Computed values

| Compound | Space group | System | Functional | Remark | Electron affinity (EA) [eV] |
|---|---|---|---|---|---|
| RbErO2 | R-3m, rhombohedral | (11-20) slab, 5.2 Å film | r2SCAN | - | 1.43 |
| PoGa2Se4 | I4/m, tetragonal | (100) slab, 11.3 Å film | r2SCAN | - | 4.63 |
| TlMnCl3 | Pnma | (001) surface, 14.4 Å film | HSE12s | - | 3.34 |
| ScSb3Se4Te2 | Cm, monoclinic | freestanding sheet, 2 layers | r2SCAN | doubtful | 5.61 |